First-principles data

| Crystal | Space group | Case | Method | Remark | Hole conductivity effective mass (directional harmonic mean) [mₑ] |
|---|---|---|---|---|---|
| C2H16B9N | P21, no. 4 | - | LDA | - | 2.837 |
| tetragonal CHN | - | pressure: 2 GPa | r²SCAN+D3(BJ) | doubtful | 2.187 |
| hexagonal WO3 | P6/mmm, no. 191 | +2% (11-20) biaxial strain, out-of-plane dimension fixed | GGA-PBEsol | doubtful | 1.948 |
| CdSiBr6 | R-3, no. 148 | - | r²SCAN | doubtful | 1.415 |
| Sn3Pb5O8 (tin lead oxide) | Cm, no. 8 | - | GGA-PBEsol | - | 1.809 |
| C2I4O2Pt2 | C2/c | - | rVV10 | doubtful | 2.015 |
| Li7BiO6 (lithium bismuth oxide) | R3, no. 146 | - | GGA-PBEsol | doubtful | 3.131 |
| Ga2AlB2N5 | Imm2, no. 44 | shear strain of +5.4% between the [010] and [001] directions | LDA | doubtful | 0.811 |